First-principles data

Task: estimate the r2SCAN meta-GGA result for Tl2BaMo2O8 in R-3m, no. 166.
Answer: ΔE_hull 12 meV/atom, atomisation energy per atom 5.26 eV atom⁻¹, ρ_calc 6.15 g/cc and spin-orbit-corrected formation energy per atom -2.135 eV atom⁻¹

Q: What does HSE06 + SOC give for negative charge carriers (e⁻) in bixbyite indium oxide?
A: The Seebeck coefficient at 600 K and a carrier concentration of 1e+18 cm⁻³ is -390 μV/K, the Seebeck coefficient at 600 K and a carrier concentration of 1e+19 cm⁻³ is -201 μV/K and the Seebeck coefficient at 600 K and a carrier concentration of 1e+20 cm⁻³ is -64 μV/K.

Task: estimate the r2SCAN + SOC result for negative charge carriers (e⁻) in C16H12Ag2N8 in P-1, no. 2 (remark: The electrons are so heavy that they may hop rather than move in bands, which the calculation assumes).
Answer: Seebeck coefficient at 600 K and a carrier concentration of 1e+18 cm⁻³ -705 μV/K, Seebeck coefficient at 600 K and a carrier concentration of 1e+19 cm⁻³ -506 μV/K, Seebeck coefficient at 600 K and a carrier concentration of 1e+20 cm⁻³ -307 μV/K and Seebeck coefficient at 600 K and a carrier concentration of 1e+21 cm⁻³ -94 μV/K

Q: What does r2SCAN + SOC give for holes in Na2CaP2O7 in P-1 (remark: The holes are so heavy that they may hop rather than move in bands, which the calculation assumes)?
A: The Seebeck coefficient at 900 K and a carrier concentration of 1e+18 cm⁻³ is 888 μV/K, the Seebeck coefficient at 900 K and a carrier concentration of 1e+19 cm⁻³ is 689 μV/K, the Seebeck coefficient at 900 K and a carrier concentration of 1e+20 cm⁻³ is 491 μV/K and the Seebeck coefficient at 900 K and a carrier concentration of 1e+21 cm⁻³ is 292 μV/K.

Q: What does PBEsol+U give for spinel magnesium chromite?
A: The band center of the strongest IR absorption is 474 1/cm, the intensity of the strongest IR band is 2980 km/mol, the total IR intensity is 4495 km/mol and the frequency of the highest polar LO mode is 711 1/cm.

Task: estimate the r2SCAN meta-GGA result for zeolite Li-A(BW) (LiAlSiO4·H2O).
Answer: average Li vibrational frequency ωav 432 1/cm, average Al vibrational frequency ωav 487 1/cm, average H vibrational frequency ωav 1672 1/cm, average Si vibrational frequency ωav 599 1/cm and average O vibrational frequency ωav 487 1/cm

Q: What does HSE06 hybrid DFT give for BaLaBS4 in P21/m, no. 11?
A: The high-frequency dielectric constant ε∞ is 5.28, the refractive index is 2.30, the birefringence is 0.094, the sub-gap reflectivity R is 0.155 and the electronic polarizability is 22.8 Å³ per formula unit.

Q: What does r2SCAN meta-GGA give for w-boron nitride in P63mc, no. 186 (T = 600 K)?
A: The phonon frequency below which 50% of the heat is carried is 530 1/cm and the phonon frequency below which 90% of the heat is carried is 781 1/cm.